Calculated properties

Within PBEsol, InSiO₃ in P-31m ([1-100] axis strained uniaxially by -2%) is found to have a hole mass (harmonic mean over directions) of 0.960 m_e, an energy relative to the unstrained cell of 3.284 meV/atom and a uniaxial stress, positive in tension of -3.724 GPa.
Within PBEsol, CuSnSb2 in I-42d is found to have a volume of 29 Å³ per atom.
Within PET-OMat-S (machine-learned potential), CuAl₃In₂Se₈ in P-4 is found to have a lowest optical phonon at the zone centre (negative if imaginary) of 49.43 cm⁻¹.
HgCd₂SnS₄ in Cmmm was studied in SCAN (remark: doubtful: it includes the strain energy of another functional's geometry), where its formation energy equals -0.4 eV per atom.
C₆H₈N₂O₂ in P2₁/c was studied in r2SCAN+D3(BJ) (remark: doubtful: the cell may not be fully relaxed), where its electron effective mass equals 2.60 electron masses.
Within PBEsol, ordered Sn₁.₅Si₁.₅P₄ in Pm is found to have a reflectance at 589 nm of 44.80 %, a refractive index at 589 nm of 4.338, an extinction coefficient at 589 nm of 1.715, a refractive index at 193 nm of 1.239 and an extinction coefficient at 193 nm of 2.477.
Within Stillinger-Weber (force field), Zn3Hg4STe6 in R3m is found to have a shear modulus (Hill average) of 16.32 GPa, a Young's modulus (Hill average) of 43.99 GPa, an elastic constant C11 of 69.57 GPa, an elastic constant C12 of 37.28 GPa, an elastic constant C13 of 35.34 GPa and an elastic constant C33 of 78.19 GPa.
Within LAK, α-tellurium(IV) oxide is found to have an onset of strong absorption (10 per μm) of 3.932 eV, a reflectance at 589 nm of 15.63 %, a refractive index at 589 nm of 2.308, an extinction coefficient at 589 nm of 0.000, a refractive index at 193 nm of 1.952 and an extinction coefficient at 193 nm of 1.421. Measurements on it find a refractive index of 2.26 (at 633 nm).
Ti₂NbWCo₄Al₄ in Cm was studied in vdW-DF2, where its formation energy equals -0.3 eV per atom.
Within r2SCAN, Ta₄Pt₅Pd in P4/mmm is found to have a density of states within about 0.2 eV of the Fermi level of 0.639 states/eV per atom.
ruthenium tetraoxide in C2/c (at 1 gigapascals) was studied in r2SCAN+D3(BJ) (remark: doubtful), where its hole mass (harmonic mean over directions) equals 2.180 m_e.
Within HSE06, MgScAlTe₄ in I-4 ([110] axis strained uniaxially by +0.5%) is found to have an electron effective mass of 0.50 electron masses.